Simulation summary

Formula	Symmetry	Functional	Average electronic part of the relative permittivity	Orientationally averaged refractive index in the long-wavelength limit
ZrTi2O6	No. 8	AK13	5.462	2.337